Computed values

r2SCAN+rVV10 run on host Al-O bond close to the interface of an amorphous Al₂O₃ film on amorphous InGaZn₄O₇, 2.9 Å into the amorphous Al2O3 from interface 1, total charge 0, reaction: Al-O + H2O → Al-OH + H-O (remark: one path at one site in one model; the bonds that change differ from those named; not checked against measurements) finished: initial-state energy, EIS, with the lone neutral site and H₂O in the gas phase as the energy zero = 0.01 eV, final-state energy relative to the isolated neutral site and gas-phase H₂O = 0.46 eV
DFT (r2SCAN) run on nitrogen substituting for oxygen in amorphous indium gallium zinc oxide (In:Ga:Zn = 4:1:1), 0 charge state, N coordinated to one Zn at 1.99 Å and two In at 2.16 and 2.17 Å (remark: a learned potential made the glass) finished: net charge on that N (Bader partitioning) = -1.13 e
r2SCAN on r2SCAN+rVV10 geometries run on β-Si₃N₄(0001) surface with 6.0 NH₂ and 6.0 NH groups per nm², surface N atom (bonded to 2 H and Si, and to Ga of the adsorbate; donating an H bond to N; level with the adsorbate-free surface's top heavy atom) beside intact adsorbed GaMe3, adsorbed at a surface density of 0.67 × 10¹⁴ per cm² finished: Q_Bader of N (ground state) = -1.60 e, N Bader charge (core-hole state, incl. hole charge) = -1.44 e
hybrid DFT (HSE06) run on Si dangling bond back-bonded to three O atoms near the Si(001)/SiO₂ interface, model 4, a-SiO₂ side of interface 1, d = 3.8 Å (remark: one site in one model) finished: net spin moment, q = +1 = 0.00 Bohr magnetons, Si–O bond length, the shortest bond of the Si atom, in charge state +1 = 1.589 Å, IAO charge on the silicon atom (q = +1) = 1.85 e